Computed values

With TASK on r²SCAN geometries, we obtain for InGaZnO4 (R3m) with Hf on 25% of the In sites (3.1×10²¹ cm⁻³) (crystal with Ga and Zn in separate layers, periodic array of neutral dopants, at the undoped r2SCAN lattice, no spin-orbit coupling) (remark: not checked against measurements) a mean energy of the Hf d level in the conduction band relative to the VBM of 6.07 eV, a bottom of the Hf d level in the conduction band, measured from the valence band maximum of 4.99 eV, an E_max(Hf d level in CB) − E_v of 7.48 eV, a filling factor of the Hf d level inside the conduction band (CB) of 0.0 % and a Hf character of the Hf d level in the conduction band of 50 %.

Calculations on the reaction AlHI2* → AlI2* + H* on NiAl(110) with non-spin-polarized r²SCAN+rVV10//rev-vdW-DF2 (remark: the same calculation in rev-vdW-DF2 missed its lab check; these minima needn't be the lowest) yield a forward barrier height from the neighbouring reactant-side minimum to the transition state of 0.070 eV and a reverse barrier from the local minimum just after the transition state of 0.154 eV.

With r²SCAN + T-matrix and Boltzmann transport, we obtain for Al-site Li in w-AlN (charge state -2, free-carrier scattering neglected, defect concentration 1 × 10²⁰ cm⁻³, directionally averaged) (remark: this method missed its lab check on dopants that give free carriers; the defect's scattering is probably a little low) a lattice thermal conductivity at 300 K with defect scattering from force-constant changes only of 192 W/mK.

With RPBE, we obtain for the Mn-decorated Σ5 (210)[001] symmetric tilt grain boundary in bcc Mo (solute concentration per unit boundary area: 1.13 nm⁻²) (remark: the same calculation in r2SCAN missed its lab check) a solute segregation energy from its most stable site in bulk Mo to the most favourable segregation site (negative for exothermic segregation) of -0.66 eV.

With DFT-PBEsol, we obtain for anatase TiO2:Sn (3 Sn_Ti per 8 f.u.) (one SQS realization, zero-stress geometry, s.g. P2) (remark: not checked against measurements) a lowest zone-center optical phonon frequency of the 24-atom cell without LO-TO splitting of 50 cm⁻¹ and a highest zone-centre optical phonon frequency in the 24-atom cell without LO-TO splitting of 786 cm⁻¹.

Calculations on SnO2 (P42/mnm) with Cl on 3.12% of the O sites (1.7×10²¹ cm⁻³) (periodic array of neutral dopants, at the undoped r2SCAN lattice, site symmetry mm2, no spin-orbit coupling) with TASK on r²SCAN geometries (remark: not checked against measurements) yield a computed E_C − E_V of the undoped host of 2.658 eV.

Calculations on In-site Be in ZnInGaO4 (R3m, rhombohedral) (ordered structure, charge state -1, off-center Be, free-carrier scattering neglected, defect concentration 1 × 10²⁰ cm⁻³, 300 K, RTA) with r²SCAN + T-matrix and Boltzmann transport (remark: this method missed its lab check on dopants that give free carriers; the defect's scattering is probably a little low; the real, disordered material conducts heat much less well) yield a frequency up to which the spectral thermal conductivity integrates to 50% of κ_lat of 1.4 THz and a phonon mean free path Λ corresponding to a normalized cumulative thermal conductivity of 50% of 250 nm.

Calculations on wurtzite Al0.67Sc0.33N alloyed with Ga at 8.33% of the cation sites ((0001) film, ε_xx = ε_yy = +3%, single SQS cell (Al28Sc16Ga4N48), single ferroelectric domain) with DFT (LDA) (remark: the same calculation in r2SCAN+rVV10 missed its lab check) yield a d33,f along the film normal of 34.05 pm/V.

With r²SCAN+rVV10, we obtain for an α-In2Se3 homobilayer (both tetrahedrally coordinated sides at the interface) switching from AcBbA BcCaB to AcBbA CaAbC by interlayer sliding (under a normal load of 1 GPa, stacking sequence read from the bottom, uppercase = anion) (remark: this method missed its lab check; a layer's own planes slip at some shifts, so it may keep its form only by symmetry) a FK-model width of a shear domain boundary of 2.92 nm.

With harmonic transition-state theory on optB88-vdW//rev-vdW-DF2, we obtain for the reaction Ir(MeCp)(chd)* + O* → Ir(cyclo[C(CH2)CHCHCHCH])(chd)* + OH* on Ir(211) (chd: 1,3-cyclohexadiene) (remark: the same calculation in rev-vdW-DF2 missed its lab check on barriers) a log₁₀(k_1/s⁻¹), forward step, per site with θ = 1 for each adsorbed reactant, T = 200 °C of -10.4, a log₁₀(k_1/s⁻¹), forward step, per site with θ = 1 for each adsorbed reactant, T = 300 °C of -6.4 and a log₁₀(k_1/s⁻¹), forward step, per site with θ = 1 for each adsorbed reactant, T = 400 °C of -3.6.

With transition-state theory on HSE06-D3(BJ)//r²SCAN+rVV10, we obtain for the reaction O-H* + BCl3 → O-BCl2* + HCl on a-SiO2 with a surface OH coverage of 4.1 per nm² (1.45 nm² surface unit cell, gas-phase pressure of 10 Pa) (remark: r2SCAN+rVV10 missed its lab check on sticking probabilities; one patch of a glass that a learned potential made; the slab has a lower form) an Arrhenius parameter E_a for the rate constant from the adsorbed state at 250 °C of 0.34 eV, a log10 of the forward rate constant from the adsorbed state (s⁻¹) at 250 °C of 9.7, a log k_b (base 10, backward reaction, s⁻¹) at 250 °C of 8.5 and a log10 of the reactive sticking probability at 250 °C of -0.2.

Calculations on Li2IrIn (F-43m, cubic) (r²SCAN geometry) with LAK yield a G/A (ballistic) across (001) of 0.663 ×10¹⁵ S/m², a G/A (ballistic) across (110) of 0.641 ×10¹⁵ S/m² and a G/A (ballistic) across (111) of 0.636 ×10¹⁵ S/m².